ordered Zn<sub>0.5</sub>Hg<sub>0.5</sub>S (space group No. 115), +1.5% axial strain along [100] at fixed cross-section; SevenNet-0 (machine-learned potential); energy relative to the unstrained structure 1.401 meV atom⁻¹; uniaxial tensile stress (negative in compression) 1.251 GPa
Pd-Co compound PdCo (space group No. 166), under biaxial strain of -1.5% in the (0001) plane; r2SCAN (remark: not the ground state); magnetic moment 0.0 Bohr magnetons per atom; vs expt.: unstrained PdCo (Fm-3m): saturation moment per atom = 1.16 μB (extrapolated to 0 K and infinite field, magnetic induction)